We ran r2SCAN+rVV10 on Si-for-Sn substitution in a freestanding monolayer of SnO (remark: the same atoms are lower as another defect; an unsure charge correction; such values missed their lab check) and found that its transition level above valence band (-1/-2) is 3.55 eV, its transition level below conduction band (-1/-2) is -0.13 eV and its transition level relative to the vacuum level (-1/-2) is -2.30 eV. When a bilayer of α-In2Se3-type Al2Se3 (fourfold side up) on α-In2Se3-type Al2Se3 (fourfold side down) in AbBcA BaCcB stacking (sites lettered from the bottom, anions in capitals) is calculated with rev-vdW-DF2 (remark: not checked against measurements), the valence band maximum relative to the vacuum above is -4.844 eV and the conduction band minimum relative to the vacuum above is -3.263 eV. When the reaction CC(CF3)O* → CF3CO* + C* on Rh(100) is calculated with rev-vdW-DF2 (remark: this method missed its lab check), the activation barrier from the adsorbed reactant is 0.73 eV. We ran LAK on r2SCAN geometries on an H atom (neighbours Zn at 1.67 Å (which has 3 O), Zn at 1.76 Å (3 O); nearest O at 2.72 and 2.75 Å) at interstitial H (charge -1; as H on metal; nearest metals Zn at 1.7 Å, Zn at 1.8 Å, Zn at 2.7 Å, Zn at 3.0 Å and Zn at 3.3 Å) in amorphous Ga-Zn oxide (Ga:Zn = 1:2) (remark: such values missed their lab check, which had only other elements; a learned potential made the glass; usually not the lowest form at this charge; includes a lasting rearrangement of the glass) and found that its quadrupole coupling C_Q of ²H is 0.073 MHz and its field-gradient asymmetry η is 0.10. When Be on B's site next to a vacancy of N in h-BN (P63/mmc) (at the measured lattice, charge -1, spin 1/2, about C2v symmetry) is calculated with hybrid DFT (HSE06), the net spin on all the B atoms is 0.79 electrons, the net spin on all the Be atoms is 0.09 electrons and the net spin on all the N atoms is 0.12 electrons. When a N self-interstitial complexed with a Mn atom occupying a Ga lattice site in wurtzite GaN (charge -1, Cs symmetry, local vibrational mode: the highest of 3, mainly a stretch of N-N) is calculated with HSE06 at r2SCAN's lattice, the harmonic wavenumber is 1182 cm-1. When RuCp2 adsorbed on Si(111), with one F on each top Si atom (molecular adsorption, coverage 0.87 nm⁻²) is calculated with r2SCAN+rVV10 (remark: the gap nearly closes, so it's sensitive to the cell and method; an idealized termination), the net Bader charge on the adsorbate is 0.15 e and the vacuum level shift on adsorption is -0.66 eV. When MoBr(ads) → Mo(ads) + Br(ads) on Mo₃Si(110) (Si termination) with 14.8 Si nm⁻² preadsorbed (simulation cell of 1.35 nm² in the surface plane) is calculated with optB88-vdW//rev-vdW-DF2 (remark: this method puts whole depositions too far uphill; the surface itself rearranges; the layer has a lower arrangement that the search missed), the reaction energy (each species adsorbed separately) is 0.65 eV.